zinc-blende indium antimonide, bismuth substituting for antimony, 1 in 16 / r2SCAN50 / calculated width of the largest electronic gap close to EF 2.280 eV / calculated energy gap between occupied and unoccupied states 2.280 eV [observed: undoped InSb (sphalerite, F-43m): band gap = 0.17 eV (300 K, direct)]
ordered Cd0.75Zn0.25Te (Pm, monoclinic), neutral cadmium-on-zinc antisite, 32-atom cell / hybrid DFT (HSE06) / calculated width of the largest electronic gap close to EF 1.640 eV / calculated energy gap between occupied and unoccupied states 1.640 eV
ordered In0.6Al0.4Sb (Cm, monoclinic), neutral aluminum-on-indium antisite (site 1 of 2), 30-atom cell / r2SCAN50+SOC / calculated width of the largest electronic gap close to EF 2.844 eV / calculated energy gap between occupied and unoccupied states 2.844 eV
ordered TiPtGe0.75Si0.25 (Cm, monoclinic) / hybrid DFT (HSE06) / calculated width of the largest electronic gap close to EF 1.656 eV / calculated energy gap between occupied and unoccupied states 1.656 eV
Mg2Zn2Se3Te (Cm), neutral Mg vacancy (site 1 of 2), 32-atom cell / hybrid DFT (HSE06) (remark: doubtful: the moment doesn't fit the electron count, so bands are partly filled on this k-mesh) / calculated width of the largest electronic gap close to EF 2.044 eV / calculated energy gap between occupied and unoccupied states 0.000 eV / total spin moment ms of the cell 1.5 Bohr magnetons / max. atomic spin moment ms 0.538 Bohr magnetons
BaGe2As2 (P4_2mc, tetragonal), tellurium substituting for arsenic, 1 in 16 / hybrid DFT (HSE06) / calculated width of the largest electronic gap close to EF 0.611 eV / calculated energy gap between occupied and unoccupied states 0.000 eV
Sr2Mn2OSe2F2 (I4/mmm, tetragonal), chlorine substituting for selenium, 1 in 8 / DFT (r2SCAN) / calculated width of the largest electronic gap close to EF 1.407 eV / calculated energy gap between occupied and unoccupied states 0.000 eV
ordered Cu3Ta0.5Nb0.5Se4 (F-43m, cubic), arsenic substituting for selenium (next to 3 Cu and 1 Nb), 12.5% As / PBEsol+U / calculated width of the largest electronic gap close to EF 1.357 eV / calculated energy gap between occupied and unoccupied states 0.000 eV
SrZnC2O6 (R-3), S substituting for O, 2.38% S / HSEsol / calculated width of the largest electronic gap close to EF 5.127 eV / calculated energy gap between occupied and unoccupied states 5.127 eV
MgCdZnSe3 (Cm), neutral Se vacancy (next to 2 Cd, 1 Mg and 1 Zn), 36-atom cell / SOGGA11-X / calculated width of the largest electronic gap close to EF 4.226 eV / calculated energy gap between occupied and unoccupied states 4.226 eV
MnCd7As16 (C2, monoclinic), close pair / hybrid DFT (HSE06) (remark: doubtful) / calculated width of the largest electronic gap close to EF 0.945 eV / calculated energy gap between occupied and unoccupied states 0.945 eV
KAg2AlF6 (R-3, rhombohedral), mercury substituting for aluminum, 1 in 4 / DFT (LDA) / calculated width of the largest electronic gap close to EF 1.358 eV / calculated energy gap between occupied and unoccupied states 0.000 eV